Calculated properties

r²SCAN predicts that Mg4S2SeTe (R3m) has a density of 2.926 g/cm³, a mean distance to the nearest neighbour of 2.519 Å, a lattice constant a of 4.187 Å, a lattice constant c of 41.27 Å and a mean distance from the Mg site to its 4 nearest neighbours of 2.574 Å.
LDA predicts that GeSb<sub>2</sub>Se<sub>4</sub> (R-3m) (-0.75% uniaxial strain along [0001]) has a volume of 24.2 Å³ per atom.
MACE-MPA-0 (machine-learned potential) gives Ta6AlSn (Pm-3) a lowest optical phonon at the zone centre (negative if imaginary) of 63.37 cm⁻¹.
r2SCAN+SOC predicts that A15 SnV<sub>3</sub> (+0.5% biaxial strain in the (001) plane) has a density of states within about 0.2 eV of the Fermi level of 1.400 states/eV per atom, an energy relative to the unstrained cell of 0.642 meV/atom and a mean in-plane stress, positive in tension of 1.280 GPa.